Simulation summary

formula & functional & K$_{HSE06}$ [GPa] & modulus of rigidity from HSE06 [GPa] & modulus of elasticity (HSE06) [GPa] & lab value \\
\hline
defect chalcopyrite HgIn$_2$Te$_4$ & HSE & 24 & 14 & 35 & HgIn2Te4 (defect stannite, I-42m): bulk modulus 29.9 GPa (single crystal, ultrasonic pulse superposition) \\